Simulation summary

compound	symmetry	case	functional	remark	result	expt.
intermetallic Au3Pb	Pmmn	-	r2SCAN	-	density 15.57 g/cm³; mean distance to the nearest neighbour 2.879 Å; lattice constant a 4.596 Å; lattice constant b 5.744 Å; lattice constant c 6.450 Å; mean distance from the Pb site to its 12 nearest neighbours 3.279 Å	-
intermetallic MnFePtCo	P4mm	-	PBEsol	-	energy of formation -0.1 eV per atom	-
B4N3P	Amm2	-	r2SCAN+rVV10	-	energy of formation -0.6 eV per atom	-
Hg2Zn3S4Se	R3m	-	Stillinger-Weber (force field)	-	elastic constant C44 24.09 GPa	-
rutile GeO2	-	started as rutile	PBEsol	-	lattice constant a 4.426 Å; lattice constant c 2.887 Å; density 6.144 g/cm³; mean distance to the nearest neighbour 1.885 Å; shortest distance from Ge to another atom 1.885 Å	a = 4.394, c = 2.852 Å (rutile), density = 6.239 g/cm³ (α, tetragonal, 293 K)
aluminum hafnium tantalum oxide AlHf2TaO8	I-4	-	SCAN	doubtful	hole mass (harmonic mean over directions) 2.003 m_e	-
CuAu-type InGaAs2	-	-	PBE+D3	-	volume 26 Å³ per atom	-
Mo2CrN3	Cmc21	-	r2SCAN	-	volume 9 Å³ per atom	-
WO3	Pm-3m	-	PBE	without LO-TO splitting	top optical phonon 556 cm⁻¹	-
hexagonal Na3P	P63/mmc	-	HSEsol	-	theoretical band gap 1.1 eV	-
Sc2GaAlO6	R3	-	HSE03	-	theoretical band gap 6.0 eV	-
Ga3NAs2	P3m1	-0.5% uniaxial strain along [0001]	PBE	-	density of states within about 0.2 eV of the Fermi level 0.102 states/eV per atom; energy relative to the unstrained cell 0.253 meV/atom; uniaxial stress, positive in tension -0.730 GPa	-
Hg5S3SeTe	Imm2	-	PET-OMat-S+D3(BJ) (machine-learned potential)	without LO-TO splitting	top optical phonon 247 cm⁻¹	-
Ge5Si9	R3m	-	PBEsol	-	bulk modulus 85 GPa	-
Ru3Cu3Al2	R-3m	-	r2SCAN	-	density of states within about 0.2 eV of the Fermi level 0.475 states/eV per atom; spin polarisation near the Fermi level -12.76 %; largest spin moment on one atom 1.629 μB	-
calcium tungsten nitride Ca2WN2	C2/m	+3% biaxial strain in the (100) plane, other dimensions held	PBE	-	density of states within about 0.2 eV of the Fermi level 0.426 states/eV per atom; energy relative to the unstrained cell 15.76 meV/atom; mean in-plane stress, positive in tension 4.812 GPa	-